Computed values

According to r2SCAN+rVV10, a surface Ru atom (bonded to 9 Ru, and to 2 C and Ru of the adsorbate; 0.2 Å above the adsorbate-free surface's top heavy atom; one of 3 alike) beside intact adsorbed tricarbonyl(2,3-dimethylbutadiene)ruthenium on bare Ru(0001) (coverage 0.99 per nm²) (remark: at best metastable, as a reacted form is lower) has a shortest Ru-Ru bond distance of 2.68 angstrom, a d_max(Ru–Ru) of 2.80 angstrom, a distance from Ru to the nearest C atom of the adsorbate of 2.29 angstrom, a distance from Ru to its farthest bonded C neighbour in the adsorbate of 2.30 angstrom and a ruthenium–ruthenium bond length to the adsorbed species of 2.76 angstrom.